SevenNet-0+D3(BJ) (machine-learned potential) gives Bi<sub>2</sub>Sb<sub>4</sub>Se<sub>2</sub>Te<sub>7</sub> in Cm a cell volume per atom of 30.9 Å³ per atom.
In the lab, SnO (P4/nmm) shows an electron affinity of 3.8 eV (printed film about 4 nm thick, UPS). r2SCAN+D3(BJ) gives a 2D slab of romarchite (SnO) (1 layer) a CBM depth below vacuum of 2.37 eV.